The (11-2) surface of C22H4O2F8 in P-1 was studied in r2SCAN+rVV10, where its surface formation energy equals 0.13 J/m2.
Within r²SCAN, the (31-1) surface plane of calcium titanium oxide Ca₂Ti₃O₈ in C2/m, monoclinic is found to have a surface formation energy of 0.74 J/m2.
The (10-14) surface of HgAl2O(BO3)2 in R32 was studied in r²SCAN, where its surface formation energy equals 0.64 J/m2.
The (100) surface plane of LiCdPS₄ in I-4, tetragonal was studied in r²SCAN, where its surface formation energy equals 0.29 J/m2.
Within r²SCAN, the (30-31) surface plane of D019 Ti₃In in P6₃/mmc, hexagonal is found to have a surface formation energy of 1.86 J/m2.
The (11-1) surface plane of sodium beryllium oxide Na₆Be₈O₁₁ in P-1, triclinic was studied in r²SCAN, where its surface formation energy equals 0.74 J/m2.
Within r²SCAN, the (113) surface of TaVNi in Amm2 (no spin) is found to have a surface formation energy of 2.92 J/m2.
Within r2SCAN+rVV10, the (010) surface plane of rubidium tungsten sulfide Rb₂WS₄ in Pnma, orthorhombic is found to have a surface formation energy of 0.26 J/m2.
The (201) surface plane of Na₃SbTe₃ in P2₁3, cubic was studied in r²SCAN, where its surface formation energy equals 0.26 J/m2.
The (001) surface plane of barium tin sulfide BaSn₃S₄ in P2₁/m, monoclinic was studied in r2SCAN+rVV10, where its surface formation energy equals 0.41 J/m2.
The (30-31) surface plane of intermetallic PrFeCo₄ in P-6m2, hexagonal was studied in r²SCAN, where its surface formation energy equals 1.89 J/m2.
The (210) surface plane of intermetallic BaNi₂Zn₉ in I4₁/amd, tetragonal (spin-unpolarized) was studied in r²SCAN, where its surface formation energy equals 1.03 J/m2.
The (010) surface of Ti4N in Cmmm was studied in r²SCAN, where its surface formation energy equals 2.21 J/m2.
The (221) surface plane of yttrium cobalt oxide Y₃CoO₆ in Cmc2₁, orthorhombic was studied in r²SCAN (remark: may be polar), where its surface formation energy equals 1.05 J/m2.
Within r²SCAN, the (210) surface plane of intermetallic HfNb₂Mo in F-43m, cubic is found to have a surface formation energy of 2.31 J/m2.
The (10-13) surface of GeSb4Se4 in P-3m1 was studied in r2SCAN+rVV10, where its surface formation energy equals 0.47 J/m2.
The (001) surface plane of B11 TiAg in P4/nmm, tetragonal was studied in r²SCAN, where its surface formation energy equals 0.96 J/m2.
Within r²SCAN, the (103) surface plane of intermetallic Mn₅CuGa₄ in P4/mmm, tetragonal is found to have a surface formation energy of 1.34 J/m2.
Within r2SCAN+U, the (311) surface plane of franklinite (ZnFe₂O₄) (remark: may be polar) is found to have a surface formation energy of 1.39 J/m2.
The (210) surface of BaVO3 in Pm-3m was studied in r²SCAN (remark: perhaps lowered by a distortion), where its surface formation energy equals 0.73 J/m2.
Within r²SCAN, the (11-1) surface plane of TeSeO₄ in Ima2, orthorhombic (remark: may be polar) is found to have a surface formation energy of 0.68 J/m2.
The (01-18) surface of Bi8Se3 in R-3m was studied in r2SCAN+rVV10, where its surface formation energy equals 0.51 J/m2.
Within r²SCAN, the (0001) surface plane of zirconium cobalt germanide ZrCo₆Ge₆ in P6/mmm, hexagonal (spin-unpolarized) is found to have a surface formation energy of 1.82 J/m2.
The (103) surface plane of intermetallic Mn₂Fe in I4/mmm, tetragonal was studied in r²SCAN, where its surface formation energy equals 2.08 J/m2.